Computed values

r2SCAN-D4//ωB97X-D3(BJ) run on gas-phase dissociative electron attachment e⁻ + GaMeF → GaF + CH3⁻ (remark: not checked against measurements) finished: thermochemical reaction threshold ΔE(0 K) = 0.88 eV
HSE06-D3(BJ)//r2SCAN+rVV10 run on amorphous TiO₂ with 4.1×10¹⁴ OH/cm², tricarbonyl(trimethylenemethane)ruthenium adsorbed on a full inhibitor layer of acetylacetone (enol) (bound by Hacac + OH* → C5H7O2* + H2O; 2.0 per nm²), less one molecule per cell,, simulation cell cross-section 1.46 nm² (remark: not checked against measurements; one patch of a glass that a learned potential made) finished: adsorption energy of the intact molecule, negative when bound = -0.88 eV
ωB97X-D3(BJ) run on gaseous Ta(NtBu)(NEtMe)⁻, doublet, anion of: (tert-butylimido)(ethylmethylamido)tantalum finished: min. Ta-N distance (centre to ligand) = 1.801 angstrom, longest Ta(center)–N(ligand) distance = 2.060 angstrom, θ(N–Ta–N) = 135 degrees
scalar-relativistic r2SCAN run on isolated Ar⁰–Bi⁰ atom pair, lowest electronic state found, interaction energy divided by the bare nuclear Coulomb repulsion (remark: not checked against measurements; lacks spin-orbit coupling, which matters here) finished: screening function of the repulsive pair potential at 2.8 Å = 9.1e-05, screening function of the repulsive pair potential at 3 Å = 5.24e-05, screening function of the repulsive pair potential at 3.25 Å = 2.48e-05, screening function of the repulsive pair potential at 3.5 Å = 1.06e-05, screening function of the repulsive pair potential at 3.75 Å = 3.49e-06
LAK on r2SCAN geometries run on amorphous InGaZnO4, In atom (bonded to 6 O; 3.75 Å from the defect) at an O vacancy (charge 0; the missing O was bonded to 3 In and 1 Ga; nearest metals Ga at 1.8 Å, In at 2.0 Å, In at 2.3 Å, In at 2.6 Å and Ga at 3.6 Å) (remark: such values missed their lab check, which had only other elements; a learned potential made the glass; it may ionize in a larger cell) finished: ¹¹⁵In quadrupolar coupling constant C_Q = 150 MHz
HSE06 run on near-interface O vacancy with H incorporated in an amorphous Al₂O₃/bixbyite In₂O₃(001) stack, in bixbyite In₂O₃, 7.3 Å from interface 1 (remark: one site in one model; the passivant doesn't stay bonded at the defect; its depth differs with its charge; not checked against measurements) finished: BE w.r.t. free H atom (E_F at bixbyite In₂O₃ VB edge, positive = bound) = 5.04 eV, energy cost of removing the bound H as a free atom with E_F at mid-gap of bixbyite-phase In₂O₃ = 3.74 eV
rev-vdW-DF2 run on free-standing GaSe monolayer with F at the Se site finished: equilibrium charge state at midgap = 1 e
B2GP-PLYP-D3(BJ)//ωB97X-D3(BJ) run on gaseous BuPO3H2, name: butylphosphonic acid finished: ionization energy without geometry relaxation = 10.84 eV
r²SCAN run on Hf₀.₅Zr₀.₅O₂ (polar orthorhombic Pca2₁) doped with Y on 6.25% of the cation sublattice and charge-balanced by vacancies on 1.56% of O sites, ε = +1% (biaxial), (001) film, Hf₁₅Zr₁₅Y₂O₆₃ SQS supercell, uniform P reversal, oxygen moving across the cation planes via a Pbcm structure (remark: not checked against measurements) finished: polarisation switching barrier = 165.0 meV per formula unit, relative energy of the reversed state (initial state = 0, dopants not redistributed) = 4.1 meV per formula unit, half the switched polarization along c = 69.1 μC/cm²
RPBE-D3(0) on r2SCAN+rVV10 geometries run on one Kr atom on free-standing monolayer h-BN with a ten-atom hole (two fused rings) whose 8 rim atoms each carry one H, the relaxed defect's two sides differ, and one is called the upper (remark: r2SCAN+rVV10 missed its lab check on the few such cases measured) finished: adsorption energy (in its physisorption well on the upper side, negative if bound) = -0.132 eV, adsorption energy (in its physisorption well on the way out below, negative if bound) = -0.177 eV
r²SCAN run on amorphous Ga-Zn-O with Ga:Zn = 1:5, Zn atom (bonded to 3 O; to 4 O without the defect; 1.71 Å from the defect) at an O vacancy (charge 0; the missing O was bonded to 4 Zn; nearest metals Zn at 1.5 Å, Zn at 1.7 Å, Zn at 2.0 Å, Zn at 2.1 Å and Zn at 2.8 Å) (remark: such values missed their lab check; a learned potential made the glass) finished: ⁶⁷Zn quadrupolar coupling constant C_Q = -23.8 MHz, asymmetry η_Q of the quadrupole coupling tensor = 0.50
r2SCAN+rVV10//rev-vdW-DF2 run on the reaction Rh(CH3C(O)CHC(CH2)O)(acac)2* → Rh(acac)2* + CH3C(O)CHC(CH2)O* on Rh(211), acac: acetylacetonate (remark: this method puts whole depositions too far uphill; the slab's lower magnetic state isn't used) finished: ΔE_r (each adsorbed species calculated separately) = -0.78 eV
r²SCAN run on amorphous oxide with a metal composition of In:Ga:Zn = 1:3:2, Ga atom (bonded to 4 O; 3.69 Å from the defect) at an O vacancy (charge +2; the missing O was bonded to 2 In and 2 Zn; nearest metals In at 2.0 Å, In at 2.2 Å, Zn at 2.7 Å, Zn at 3.2 Å and Zn at 3.7 Å) (remark: such values missed their lab check; a learned potential made the glass; the sign means little, as η is near 1) finished: ⁷¹Ga quadrupolar coupling constant C_Q = 8.9 MHz, asymmetry η_Q of the quadrupole coupling tensor = 1
scalar-relativistic PBE0 run on isolated B⁰–Rb⁰ atom pair, lowest potential curve found, separated-atom asymptote set to zero (remark: not checked against measurements) finished: E_int at R = 0.125 Å = 8774.8 eV, E_int at R = 0.15 Å = 6332.1 eV, E_int at R = 0.2 Å = 3649.8 eV, E_int at R = 0.25 Å = 2344.9 eV, E_int at R = 0.3 Å = 1617.1 eV, E_int at R = 0.35 Å = 1137.6 eV
B3LYP-D4/C-PCM run on the first intermediate in the aqueous cleavage of the Ge-Ge bond of Ge(GeH3)F2-GeH3 (a cluster model of germanium) by OH⁻, 3 further explicit waters, etchant at 1 mol/L, associative path; at this point: adduct finished: Ge–Ge_LG distance (LG: leaving group) = 2.445 angstrom, length of the new Ge-O bond = 1.846 angstrom, ∠(new ligand–central atom–leaving group) = 115 degrees
HSE06 run on near-interface N dangling bond back-bonded to two Ga and one Al for SiO₂ on polar Al₀.₂₅Ga₀.₇₅N faces, in the Al₀.₂₅Ga₀.₇₅N, 1.1 Å away from interface 2 with SiO₂, nitrogen face (0001̄) (remark: one site in one model; this method failed its lab check on Si and SiC) finished: 0/-1 CTL relative to the Al₀.₂₅Ga₀.₇₅N VBM = 1.75 eV
PBEsol run on chlorine-covered 2×1 silicon (001) surface, band of the antisymmetric Si-Cl stretch of Cl bonded to Si (2 modes per cell) at the reacting site after the step SiCl2(g) + Cl* → SiCl3* (at a surface Ge atom next to Ge), supercell cross-section 2.4 nm² (remark: the product may have lower forms) finished: harmonic band position averaged over modes with intensities as weights = 581 cm^-1
LDA on r2SCAN+rVV10 geometries run on vacancy of oxygen at the 180-degree domain wall on (100) in polar orthorhombic (Pca21) ZrO₂, defect of charge +2 at the 3-coordinated O site (0.25, 0.75, 0.25) in paraelectric parent coordinates, one per 51 Å² of wall, tetragonal pattern unreversed, polar layers unshifted, oxygen staying within its cation tetrahedron as the wall advances (remark: not checked against measurements; the defect changes its form as the wall passes; a layer can be half reversed, so the wall's places are only nominal; the wall slides freely from some places; the fixed cell favours places midway through a step; depends on the cell's width; uncorrected for its images' field, which can attract the wall) finished: E_a for domain-wall motion past the defect (overall, easy direction) = 0.752 eV, overall activation energy for the domain wall to cross the defect, harder direction = 0.757 eV
ωB97X-D3(BJ) run on gaseous SiCl3(NCO)⁻, doublet, anion of: trichloro(isocyanato)silane finished: min. Si-Cl distance (centre to ligand) = 2.106 angstrom, longest Si(center)–Cl(ligand) distance = 2.246 angstrom, interatomic distance d(Si-N) = 1.754 angstrom, smallest angle subtended at silicon by two bonded chlorine atoms = 98 degrees, widest angle at silicon between two Si–Cl bonds = 158 degrees, smallest ∠(Cl–Si–N) = 95 degrees
r²SCAN run on cerium oxide (CeO₂) in Fm3̄m, no. 225, fluorite phase, (111)[112̄] shear deformation with the remaining strain components free to relax finished: length of the most stretched Ce–O bond at 0% shear strain = 2.356 angstrom, length of the most stretched Ce–O bond at 1.4% shear strain = 2.371 angstrom, length of the most stretched Ce–O bond at 3.5% shear strain = 2.394 angstrom, length of the most stretched Ce–O bond at 7% shear strain = 2.433 angstrom, length of the most stretched Ce–O bond at 10.5% shear strain = 2.473 angstrom, length of the most stretched Ce–O bond at 14% shear strain = 2.514 angstrom
rev-vdW-DF2 run on Ni(cyclo[CCHCHCHCH])(CH2CHCH2) adsorbed on Si-terminated NiSi2(111) finished: sum of net atomic Bader charges over the adsorbate = -1.98 e, ΔWF on adsorption, 1.15 nm² per adsorbate = -0.65 eV, largest harmonic frequency of the adsorbed species = 3142 cm^-1
r²SCAN run on amorphous In-Ga oxide (In:Ga = 1:1), In atom (neighbours O at 2.13, 2.13, 2.21, 2.21 and 2.30 Å; nearest metal Ga at 3.12 Å; 4.55 Å from the defect) at an O vacancy (charge +1; the missing O was bonded to 3 Ga; nearest metals Ga at 1.8 Å, Ga at 2.5 Å, Ga at 2.7 Å, In at 3.0 Å and Ga at 3.3 Å) (remark: not checked against measurements; a learned potential made the glass; it may ionize in a larger cell; this method's Ga and In couplings were 30 to 70% too small in two measured radicals; the isotropic part lacks core polarization; this form is never the stable one in HSE06) finished: ¹¹⁵In Fermi contact hyperfine coupling = 142 MHz, smallest-magnitude eigenvalue of the In-115 hyperfine matrix = 141 MHz, middle eigenvalue of the In-115 hyperfine matrix (ordered by magnitude) = 141 MHz, largest-magnitude principal value of the ¹¹⁵In hyperfine tensor = 144 MHz
transition-state theory on optB88-vdW//r2SCAN+rVV10 run on bare W(110), reaction Hf(NMe2)4 → C8H23HfN4* + H* (by C-H scission; Hf(NMe2)4 = tetrakis(dimethylamido)hafnium) at a full inhibitor layer of p-toluidine (bound by toluidine → C7H8N* + ½ H2; 2.0 per nm²), 1.48 nm² cell, gas at 10 Pa (remark: not checked against measurements; an unconfirmed saddle; the inhibitors move aside, over an unknown barrier; with estimated vibrations) finished: decadic logarithm of the rate coefficient in s⁻¹ for reaction out of the adsorbed state at 250 °C = -7.2
RPBE//rev-vdW-DF2 run on the reaction cyclo[C(CHCH)CHCHCHCHCH]* + O* → cyclo[C(CHC)CHCHCHCHCH]* + OH* on Mo(111) finished: energy barrier measured from the isolated adsorbed reactants = 0.47 eV
transition-state theory with Eckart tunneling on CCSD(T)//ωB97X-D3(BJ) run on gas-phase reaction TaCl₅ + CH₃OH → Ta(CH₃O)Cl₄ + HCl (remark: the same calculation in ωB97M-V missed its lab check on rates; overstated, as the saddle lies below the reactants; its basis overbinds saddles with such heavy atoms, so the barrier is probably too low) finished: log10 rate constant (cm3 molecule-1 s-1, 100 °C, high-P limit) = -12.3, log10 rate constant (cm3 molecule-1 s-1, 200 °C, high-P limit) = -12.6, log10 rate constant (cm3 molecule-1 s-1, 300 °C, high-P limit) = -12.8, log10 rate constant (cm3 molecule-1 s-1, 400 °C, high-P limit) = -12.9
ωB97M-V//ωB97X-D3(BJ) run on the gas-phase dissociative electron attachment e⁻ + ZnCl(NC4H8) → Zn(NC4H8)⁻ + Cl, ligand: pyrrolidino (remark: not checked against measurements) finished: thermochemical reaction threshold ΔE(0 K) = 3.19 eV
rev-vdW-DF2 on r2SCAN+rVV10 geometries run on a-SiO_x with x = 1.75 (simulation cell: Si₄₀O₇₀), one H2O molecule, lowest-energy site in one cell, centered 2.71 Å from the nearest atom of the pristine glass, shortest contact H–O 2.06 Å (remark: not checked against measurements; the glass is a bond-switching model) finished: E_sol (vs. free gas, < 0 if bound) = -0.58 eV
LAK + Landauer transport run on zinc substituted for silicon at the (110) twin boundary in MnP-structured NiSi, areal solute density 1.47 atoms/nm² (remark: the same calculation in r2SCAN missed its lab check on pure metals' clean boundaries; may not be converged) finished: excess specific resistance relative to the clean boundary = 0.050 fΩ m², AR = 1.24 fΩ m², mean electron reflectance = 42.6 %, specific Landauer conductance (per unit area) = 0.3437 ×10¹⁵ S/m²
rev-vdW-DF2 run on In substituting for one Ir atom at a depth of 1.8 Å in Ir(100) (remark: the real surface reconstructs, unlike this one) finished: vertical offset of In above the highest atoms of the clean substrate = -1.84 angstrom, In displacement from the ideal lattice site = 0.01 angstrom, d_min(In–Ir) = 2.73 angstrom, atoms-in-molecules (AIM) charge of indium = 0.94 e, maximum host-atom displacement = 0.07 angstrom
r²SCAN run on amorphous In-Ga-Zn oxide (In:Ga:Zn = 2:1:2), Zn atom (bonded to 4 O; 3.40 Å from the defect) at an O vacancy holding one H (charge +1; as H on metal; the missing O was bonded to 3 In and 1 Zn; nearest metals Zn at 1.8 Å, In at 2.2 Å, In at 2.4 Å, In at 2.6 Å and In at 3.2 Å) (remark: such values missed their lab check; a learned potential made the glass) finished: ⁶⁷Zn quadrupolar coupling constant C_Q = 37.9 MHz, asymmetry η_Q of the quadrupole coupling tensor = 0.36
RPBE on rescaled r2SCAN geometries run on Al in Fm-3m, free-standing 0.55 nm diameter [100] nanowire, 6 atoms per repeat (remark: partly reconstructed from the ideal cut) finished: density of states at the Fermi level = 0.364 states/(eV atom)
LAK on r2SCAN geometries run on amorphous oxide with a metal composition of In:Ga:Zn = 4:1:1, In atom (bonded to 5 O; 2.57 Å from the defect) at an O vacancy (charge +2; the missing O was bonded to 4 In; nearest metals In at 2.3 Å, In at 2.3 Å, In at 2.5 Å, In at 2.6 Å and Ga at 3.7 Å) (remark: such values missed their lab check, which had only other elements; a learned potential made the glass) finished: ¹¹⁵In quadrupolar coupling constant C_Q = 271 MHz